{"compound": "the reaction Al(C2H5)I2* → AlI2* + C2H5* on Al-terminated θ-CuAl2(001)", "method": "RPBE//rev-vdW-DF2", "remark": "this method puts whole depositions too far uphill", "ΔE_rxn (species adsorbed separately) [eV]": 0.13}
{"compound": "wurtzite GaN with 4.17% B on the cation sublattice", "system": "(0001) film at -3% biaxial strain, one quasi-random Ga46B2N48 cell", "method": "r²SCAN+rVV10", "remark": "not checked against measurements", "piezoelectrically stiffened longitudinal sound velocity along the c axis [km s⁻¹]": 8.68}
{"compound": "ring opening of adsorbed cyclo[CCHCHCCHCH] to CHCHCCHCHC* on W(110)", "method": "r²SCAN+rVV10//rev-vdW-DF2", "remark": "not checked against measurements", "ΔE_rxn (species adsorbed separately) [eV]": -1.63}
{"compound": "splitting of an adsorbed P2 molecule into 2 P adatoms on Ru(101̄5)", "method": "RPBE//rev-vdW-DF2", "remark": "the saddle has no imaginary mode on a rigid slab; the top lies below the separated reactants or products", "barrier height from the adsorbed reactant to the transition state [eV]": -0.01}